Co [P63/mmc], cleavage through a sheet of interstitial H in the (0001) plane, 6.37 H per nm² or 1 per 3 primitive cells of the plane, neutral cell, cut between atomic planes 1.98 Å apart; RPBE on rescaled PBEsol geometries (remark: not checked against measurements); change in the rigid work of separation per H atom (from the pure crystal's): -0.66 eV; peak traction (in rigid separation, estimated at PBEsol's peak opening): 26.7 GPa; relative change in the peak traction (from the pure crystal's, estimated at PBEsol's peak opening): -7.7 %
Al [Fm-3m], cleavage through a sheet of interstitial H in the (111) plane, 3.63 H per nm² or 1 per 4 primitive cells of the plane, neutral cell, cut between atomic planes 2.30 Å apart; r2SCAN+rVV10 on r2SCAN geometries (remark: not checked against measurements); change in the rigid work of separation per H atom (from the pure crystal's): -0.54 eV; peak traction (in rigid separation, estimated at r2SCAN's peak opening): 11.7 GPa; relative change in the peak traction (from the pure crystal's, estimated at r2SCAN's peak opening): -16.7 %
GaAs [F-43m, #216], brittle cleavage on a (110) plane containing an interstitial hydrogen layer, 8.8 H/nm² (2 per primitive 2D cell) in the cleavage plane, charge-neutral cell, interlayer spacing of 2.00 Å at the cut, both faces terminated by Ga and As; DFT (r2SCAN) (remark: not checked against measurements; the guests' form in the crystal is probably only metastable); change in the rigid work of separation per H atom (from the pure crystal's): -0.15 eV; peak traction (in rigid separation): 15.4 GPa; relative change in the peak traction (from the pure crystal's): -6.7 %
Pt [Fm-3m, #225], brittle cleavage on a (111) plane containing an interstitial hydrogen layer, 3.72 H atoms/nm² (1 per 4 primitive surface cells), charge-neutral supercell, cleaved between atomic layers 2.27 Å apart; r2SCAN+rVV10 on r2SCAN geometries (remark: not checked against measurements); change in the rigid work of separation per H atom (from the pure crystal's): -1.04 eV; peak traction (in rigid separation, estimated at r2SCAN's peak opening): 25.1 GPa; relative change in the peak traction (from the pure crystal's, estimated at r2SCAN's peak opening): -16.1 %
Cu [Fm-3m, #225], brittle cleavage on a (111) plane containing an interstitial hydrogen layer, 4.52 H atoms/nm² (1 per 4 primitive surface cells), charge-neutral supercell, cleaved between atomic layers 2.06 Å apart; RPBE on rescaled r2SCAN geometries (remark: not checked against measurements); change in the rigid work of separation per H atom (from the pure crystal's): -0.54 eV; peak traction (in rigid separation, estimated at r2SCAN's peak opening): 15.7 GPa; relative change in the peak traction (from the pure crystal's, estimated at r2SCAN's peak opening): -9.6 %
AlN [P63mc, #186], brittle cleavage on a (10-10) plane containing an interstitial hydrogen layer, B4 structure, planar density of hydrogen atoms 6.47/nm², equivalent to 1 in each primitive cell of the plane, zero net cell charge, atomic layers 1.79 Å apart at the cleavage plane, each half ending in Al and N; r2SCAN+rVV10 on r2SCAN geometries (remark: not checked against measurements); change in the rigid work of separation per H atom (from the pure crystal's): -1.11 eV; peak traction (in rigid separation, estimated at r2SCAN's peak opening): 38.9 GPa; relative change in the peak traction (from the pure crystal's, estimated at r2SCAN's peak opening): -14.2 %
Mo [Im-3m, #229], brittle cleavage on a (100) plane containing an interstitial hydrogen layer, Γ_H = 20.14 nm⁻² (2 per primitive 2D cell), cell charge q = 0, cleaved between atomic planes spaced by 1.58 Å; PBEsol on rescaled r2SCAN geometries (remark: not checked against measurements; may be of another magnetic state); change in the rigid work of separation per H atom (from the pure crystal's): -1.01 eV; peak traction (in rigid separation, estimated at r2SCAN's peak opening): 32.0 GPa; relative change in the peak traction (from the pure crystal's, estimated at r2SCAN's peak opening): -24.1 %
Si3N4 [P63/m, #176], brittle cleavage on a (10-10) plane containing an interstitial hydrogen layer, isostructural with β-Si3N4, 1 hydrogen per primitive planar cell (4.53 per nm²), uncharged cell, split between atomic planes separated by 1.24 Å to expose silicon on each side; DFT (r2SCAN) (remark: not checked against measurements); change in the rigid work of separation per H atom (from the pure crystal's): -2.04 eV; peak traction (in rigid separation): 50.9 GPa; relative change in the peak traction (from the pure crystal's): -9.9 %
Si [Fd-3m, #227], brittle cleavage on a (111) plane containing an interstitial hydrogen layer, Γ_H = 7.8 nm⁻² (1 per primitive 2D cell), cell charge q = 0, cleaved between atomic planes spaced by 2.36 Å; r2SCAN+rVV10 on r2SCAN geometries (remark: not checked against measurements; the guests' form in the crystal is probably only metastable); change in the rigid work of separation per H atom (from the pure crystal's): -2.17 eV; peak traction (in rigid separation, estimated at r2SCAN's peak opening): 7.73 GPa; relative change in the peak traction (from the pure crystal's, estimated at r2SCAN's peak opening): -66.0 %
Ge [Fd-3m], cleavage through a sheet of interstitial H in the (111) plane, 7.16 H per nm² or 1 per primitive cell of the plane, neutral cell, cut between atomic planes 2.46 Å apart; PBEsol on rescaled r2SCAN geometries (remark: not checked against measurements; the guests' form in the crystal is probably only metastable); change in the rigid work of separation per H atom (from the pure crystal's): -1.52 eV; peak traction (in rigid separation, estimated at r2SCAN's peak opening): 6.69 GPa; relative change in the peak traction (from the pure crystal's, estimated at r2SCAN's peak opening): -57.2 %